Calculations on the reaction Si-CH3 + HF → Si-F + CH4 of one molecule with one Si-CH3 bond in hydrogenated amorphous silicon carbide (a-SiC:H, 42 at.% H, Si₄₀C₄₄H₆₀ cell) (at one 1.89 Å bond picked for a low product, with the attacked Si bonded to 4 C, and the leaving C to 3 H and 1 Si at angles of 104°, 109° and 122° to the bond) with rev-vdW-DF2 on r2SCAN+rVV10 geometries (remark: the same calculation in r2SCAN+rVV10 missed its lab check on reaction energies; the glass is a bond-switching model) yield a reaction energy ΔE (from the isolated molecule and bare glass, byproduct released as gas, negative if favorable) of -1.72 eV.
With r2SCAN+rVV10 with HSE06 band edges, we obtain for a Nb-for-In substitution in zinc-blende InAs (F4̄3m) (remark: this method missed its lab check) a lowest charge state that is stable of 0.00 e.